First-principles data

With DFT (LDA), we obtain for a neutral Be-on-Li antisite in LiBeAs (P63mc) (72-atom cell) a calculated energy gap between occupied and unoccupied states of 0.000 eV.
Calculations on the point defect Ga(As)^0 (site 3 of 3) in orthorhombic Ga7As6Sb (Imm2) (28-site supercell) with DFT-r2SCAN yield a calculated energy gap between occupied and unoccupied states of 0.000 eV.